First-principles data

Crystal & Case & Method & Remark & Result \\
\hline
subsurface N_i beneath Si/Ti-terminated TiSi(210) & axes b < c < a, the most weakly bound atom of an adsorbed layer of 5.1 N atoms/nm² (5 per cell), with the others left on the surface, most stable site 2.15 to 4.3 Å deep & rev-vdW-DF2 & - & lowest of the three vibrational frequencies of N (host atoms fixed) 269 cm⁻¹; frequency ν of the second stiffest of the three localized N modes with the host held fixed 383 cm⁻¹; N local vibrational mode (LVM) frequency, highest of three, host frozen 638 cm⁻¹ \\
solid Zn4(C5H9O2)4(Et)4 (C5H9O2 has SMILES [O-]CC1CCCO1) & molecular crystal, space group I41/a, 2 formula units per primitive cell & rev-vdW-DF2 & - & average Zn–C bond length 1.969 Å; average Zn–O bond length 2.115 Å; shortest nonbonded H...H distance between molecules 2.06 Å; shortest intermolecular C···H distance 2.81 Å; shortest nonbonded C...C distance between molecules 3.75 Å \\
gallium(III) arsenide & silicon-lithium pair ($\mathrm{Si_{As}}$–$\mathrm{Li_{i}}$), charge 0, atom: Si with 4 Ga at 2.38 to 2.42 Å and 1 Li at 2.46 Å, part of the defect & r2SCAN & - & ground-state Bader charge of Si -0.31 e \\
β-Si$_3$N$_4$(0001) (NH$_2$: 6.0 nm⁻², NH: 6.0 nm⁻²) & band of the wag of NH2 bonded to Hf and Si (mixed with the twist of NH2 bonded to Hf and Si; the highest in wavenumber of 3 such; one mode per cell) at the reacting site before the step N-H* + N-HfCl3* → (N)2HfCl2* + HCl (earlier: HfCl4 binds at N-H and loses Cl as HCl), 1.5 nm² cell & PBEsol & not checked against measurements; rough, from few k-points & IR band intensity per simulation cell (sum over both field directions parallel to the surface) 68 km/mol \\
gaseous Mg(OH)(Me-amd) & name: (N,N'-dimethylacetamidinato)(hydroxo)magnesium & G0W0@ωB97X-D3(BJ)//ωB97X-D3(BJ) & not checked against measurements & ionization energy of occupied level 8, counted from the highest, degenerate levels grouped 14.4 eV; ionization energy of occupied level 9, counted from the highest, degenerate levels grouped 14.8 eV; ionization energy of occupied level 10, counted from the highest, degenerate levels grouped 15.3 eV; ionization energy of occupied level 11, counted from the highest, degenerate levels grouped 15.7 eV; ionization energy of occupied level 12, counted from the highest, degenerate levels grouped 16.3 eV; ionization energy of occupied level 13, counted from the highest, degenerate levels grouped 17.3 eV \\
amorphous 4:1:1 indium-gallium-zinc oxide & O atom (of a hydroxyl; neighbours In at 2.14 Å (which has 5 O), Zn at 2.21 Å (4 O), In at 2.27 Å (6 O); H at 0.984 Å; 0.98 Å from the defect) at interstitial H (charge -1; as a hydroxyl; nearest metals In at 2.4 Å, Ga at 2.5 Å, In at 2.5 Å, In at 2.6 Å and Zn at 2.7 Å) & r2SCAN ΔSCF & a learned potential made the glass; it may ionize in a larger cell; metals trap two of the electrons, and in HSE06 such forms are almost never as stable as charge +1; includes a lasting rearrangement of the glass; without the cell's charged background, about 0.2 eV higher per unit of positive charge & XPS chemical shift ΔE$_b$ of the O 1s level relative to its mean in the defect-free film 1.92 eV \\
amorphous In-Ga oxide (In:Ga = 1:2) & O atom (neighbours Ga at 1.82 Å (which has 5 O), Ga at 1.90 Å (5 O), In at 2.14 Å (4 O); 3.18 Å from the defect) at an O vacancy holding one H (charge 0; as H on metal; the missing O was bonded to 1 In and 3 Ga; nearest metals Ga at 1.4 Å, Ga at 2.2 Å, In at 2.3 Å, Ga at 2.7 Å and Ga at 3.3 Å) & LAK on r2SCAN geometries & a learned potential made the glass; it may ionize in a larger cell; this form is never the stable one in HSE06 & integrated s spin density within the atom's PAW sphere 0.010 electrons; p-electron spin moment of the atom within its PAW sphere 0.057 electrons \\
gallium(III) phosphide & tellurium-hydrogen pair ($\mathrm{Te_{P}}$–$\mathrm{H_{i}}$), in its lowest form at each charge & HSE06 & not checked against measurements & principal value of the isotropic elastic dipole tensor, P, for q = 0 (positive = expansive) 9.7 eV \\